Calculated properties

rutile-type iridium(IV) oxide / PBEsol / average DOS within approximately ±0.2 eV of the Fermi level: 0.468 states/eV per atom / Drude plasma energy ħω_p averaged over directions: 3.943 eV / ωp (basal plane): 4.254 eV / c-axis Drude plasma frequency: 3.231 eV / ρ0λ averaged over transport directions: 11.90 10⁻¹⁶ Ω m² / basal-plane ρλ: 10.65 10⁻¹⁶ Ω m²
K5AuSb2 (R-3m, no. 166) / HSE06 / density: 3.538 g/cm³ / ⟨dNN⟩: 3.242 Å / a: 5.976 Å / c lattice constant: 28.95 Å / first-shell ⟨d⟩ at the Sb site: 2.649 Å
CsSiS3 (P-1, no. 2), uniaxially strained by -1.5% along [100] / PBEsol / theoretical energy band gap: 2.22 eV
MgZnO2 (P-3m1) / PBEsol / min. optical phonon freq. at Γ (imag. as negative): 82.24 1/cm / Tr(κL)/3 at room temperature: 6.434 W/m-K / basal-plane (⊥ c) lattice thermal conductivity at room temperature: 7.681 W/m-K / κL along the c axis at room temperature: 3.940 W/m-K / κl,avg (300 K, no isotope scattering): 6.558 W/m-K
Pt2Mo-type VNi2, -1.6% isotropic strain within the (010) plane / r2SCAN / largest Ni–ligand distance in the first coordination shell: 2.518 Å / out-of-plane strain normal to (010): 2.171 %
Ga3BNP3 (Cm, no. 8) / HSE06 / ΔEf: -0.23 eV per atom
Hf2GaN (R3m, no. 160), P = 7.5 GPa / SCAN / atomic volume: 14.5 Å3/atom
InAl3AsSb3 (Pm, no. 6) / PBEsol / θD from elastic constants: 267.5 K